Calculated properties

Q: What does r2SCAN meta-GGA give for a neutral Zn vacancy in Zr3Pd3Zn2Al in Amm2 (27-atom cell)?
A: The density of states within about 0.4 eV of the Fermi energy is 0.639 states/eV per atom.

Q: What does r²SCAN+SOC give for the neutral point defect V_C (site 1 of 3) in ordered Hf0.2Zr0.8C in C2/m (30-atom cell)?
A: The density of states within about 0.4 eV of the Fermi energy is 0.145 states/eV per atom.

Q: What does optB88-vdW give for the point defect Au_Ni in CuAl2-type Ta2Ni (1 in 8)?
A: The density of states within about 0.4 eV of the Fermi energy is 0.911 states/eV per atom.

Q: What does r2SCAN meta-GGA give for the Zr-Nb-Fe compound Zr2Nb3Fe in R-3m?
A: The density of states within about 0.4 eV of the Fermi energy is 0.859 states/eV per atom.

Task: estimate the HSE06 hybrid DFT result for the Pd-Au-Sn compound Pd9AuSn2 in P4/mmm.
Answer: density of states within about 0.4 eV of the Fermi energy 0.501 states/eV per atom

Q: What does DFT (PBEsol) give for the point defect Ga_Au in Au (gold) in I4/mmm (1 in 36)?
A: The density of states within about 0.4 eV of the Fermi energy is 0.290 states/eV per atom.

Task: estimate the r²SCAN+SOC result for the point defect Cd_Zn (14-fold site) in Nb-Cu-Zn compound NbCu2Zn3 in P4/mmm (1 in 12).
Answer: density of states within about 0.4 eV of the Fermi energy 0.340 states/eV per atom

Q: What does DFT (PBEsol) give for Cu5AgZnO8 (copper silver zinc oxide) in Immm?
A: The density of states within about 0.4 eV of the Fermi energy is 0.475 states/eV per atom.

Q: What does DFT-LDA give for P substituting for N in Ni3InN in Pm-3m (25% P)?
A: The density of states within about 0.4 eV of the Fermi energy is 0.484 states/eV per atom.

Task: estimate the r2SCAN meta-GGA result for a neutral Fe-on-Pt antisite (site 1 of 4) in Zr2FePt9 in P4/mmm (24-atom cell) (remark: not the ground state).
Answer: density of states within about 0.4 eV of the Fermi energy 0.367 states/eV per atom, spin polarization P close to the Fermi level -39.70 %, net spin magnetic moment per cell 12.96 μ_B and highest spin magnetic moment among all atomic sites 3.575 μ_B

Q: What does DFT (PBEsol) give for a neutral Ag vacancy (next to 12 Ag) in Au3Ag5In4 in P3m1 (48-atom cell)?
A: The density of states within about 0.4 eV of the Fermi energy is 0.304 states/eV per atom.

Q: What does DFT (PBEsol) give for the point defect Ag_Pt (site 1 of 3) in Na3Pt10Si5 (sodium platinum silicide) in R32 (1 in 20)?
A: The density of states within about 0.4 eV of the Fermi energy is 0.307 states/eV per atom.

Q: What does r²SCAN+D3(BJ) give for the point defect I_S (next to 1 Mo and 2 W) in SnW2MoS8 (tin tungsten molybdenum sulfide) in Pmm2 (1 in 16)?
A: The density of states within about 0.4 eV of the Fermi energy is 0.239 states/eV per atom.

Task: estimate the HSE06 hybrid DFT result for the point defect Hf_Ti in Ti2NbTa2C5 (titanium niobium tantalum carbide) in R-3m (1 in 8).
Answer: density of states within about 0.4 eV of the Fermi energy 0.234 states/eV per atom

Q: What does HSE06 hybrid DFT give for the Hf-Ag-Sn compound Hf5AgSn3 in P63/mcm?
A: The density of states within about 0.4 eV of the Fermi energy is 0.527 states/eV per atom.

Task: estimate the DFT (PBEsol) result for Sc5Sb2P2Se in C2/m.
Answer: density of states within about 0.4 eV of the Fermi energy 0.273 states/eV per atom and enthalpy of mixing ΔH_mix from the I4/m end members Sc5Sb4Se and Sc5P4Se 47.33 meV atom⁻¹

Q: What does DFT (PBEsol) give for the Ca-Mg-Ag compound CaMg4Ag2 in P42/mnm?
A: The density of states within about 0.4 eV of the Fermi energy is 0.417 states/eV per atom.

Q: What does DFT (PBEsol) give for the neutral point defect V_Lu in Lu-Au-Al compound LuAuAl in P31m (27-atom cell)?
A: The density of states within about 0.4 eV of the Fermi energy is 0.535 states/eV per atom.

Task: estimate the DFT (PBEsol) result for the neutral point defect Rh_P (9-fold site) in TaRhP (tantalum rhodium phosphide) in P31m (27-atom cell) (remark: doubtful: the average over energy may be far from the value at the Fermi level itself, and can even change the other way).
Answer: density of states within about 0.4 eV of the Fermi energy 0.483 states/eV per atom

Q: What does DFT (PBEsol) give for the Sc-Mn-Ga compound Sc6MnGa5 in Immm?
A: The density of states within about 0.4 eV of the Fermi energy is 0.426 states/eV per atom, the G_VRH is 49.69 GPa, the E_VRH is 126.7 GPa, the Poisson's ratio from the Hill-averaged bulk and shear moduli is 0.275, the longitudinal sound speed in the polycrystalline material is 5.486 km s⁻¹ and the aggregate shear-wave velocity VS is 3.055 km s⁻¹.

Q: What does r2SCAN meta-GGA give for Pd6BC in P312?
A: The density of states within about 0.4 eV of the Fermi energy is 0.394 states/eV per atom, the G_VRH is 53.31 GPa, the E_VRH is 146.3 GPa, the enthalpy of mixing ΔH_mix from the P6322 end members Pd3B and Pd3C is 0.002 meV atom⁻¹, the Poisson's ratio from the Hill-averaged bulk and shear moduli is 0.372 and the longitudinal sound speed in the polycrystalline material is 5.019 km s⁻¹.

Q: What does HSE12s give for Hf4Zr2TiN7 (hafnium zirconium titanium nitride) in R3m?
A: The density of states within about 0.4 eV of the Fermi energy is 0.286 states/eV per atom.

Q: What does HSE06 hybrid DFT give for the point defect Bi_Sn (8-fold site) in Hf-Sn compound Hf5Sn4 in P63/mcm (1 in 16)?
A: The density of states within about 0.4 eV of the Fermi energy is 0.381 states/eV per atom.

Task: estimate the r2SCAN meta-GGA result for the point defect Ti_Ta in Ta-Ir-Au compound Ta2Ir2Au in P4/mbm (8.33% Ti).
Answer: density of states within about 0.4 eV of the Fermi energy 0.549 states/eV per atom

Q: What does EV93 give for the Ag-Co-Cu-Al compound AgCo3CuAl3 in P4mm?
A: The density of states within about 0.4 eV of the Fermi energy is 0.678 states/eV per atom, the spin polarization P close to the Fermi level is -54.35 % and the highest spin magnetic moment among all atomic sites is 1.745 μ_B.

Task: estimate the r²SCAN+D3(BJ) result for HfTe2 in C2/m.
Answer: density of states within about 0.4 eV of the Fermi energy 0.194 states/eV per atom

Q: What does r²SCAN+D3(BJ) give for a neutral N interstitial in Pt2SnBi in P-6m2 (32-atom cell)?
A: The density of states within about 0.4 eV of the Fermi energy is 0.379 states/eV per atom.

Task: estimate the MS1 result for a neutral O vacancy (site 1 of 4) in La5Ir2O12 in C2/m (38-atom cell) (remark: doubtful: the average over energy may be far from the value at the Fermi level itself, and can even change the other way).
Answer: density of states within about 0.4 eV of the Fermi energy 0.397 states/eV per atom

Task: estimate the WC result for the point defect Pt_Sn in D019 Ti3Sn (16.7% Pt) (remark: doubtful: the average over energy may be far from the value at the Fermi level itself, and can even change the other way).
Answer: density of states within about 0.4 eV of the Fermi energy 1.274 states/eV per atom

Task: estimate the r2SCAN meta-GGA result for Y8GeP3Se4 in R-3m.
Answer: density of states within about 0.4 eV of the Fermi energy 0.292 states/eV per atom

Q: What does r2SCAN meta-GGA give for the point defect Pb_In in Mg-La-Zn-In compound MgLaZn2In in I-4m2 (1 in 5)?
A: The density of states within about 0.4 eV of the Fermi energy is 0.459 states/eV per atom.

Q: What does rev-vdW-DF2 give for Ti2MnPt2PdAl2 in P-4m2?
A: The density of states within about 0.4 eV of the Fermi energy is 0.531 states/eV per atom.